- perovskite CaTiO3 with 2 K for Ca and 2 Nb for Ti per 8 formula units, one special quasirandom structure, stress-free: HSE06 on r2SCAN+rVV10 geometries (remark: not checked against measurements; the perovskite cell's tilts and polarity may come from its cation order) total energy minus the combined energy of 0.75 CaTiO3 and 0.25 KNbO3, each in the perovskite structure 104.7 meV per formula unit